Computed values

According to optB88-vdW//rev-vdW-DF2, the reaction CH3CH* → CH3C* + H* on Al-terminated γ-TiAl(110) (remark: not checked against measurements) has an energy of reaction with all species adsorbed separately of -0.41 eV.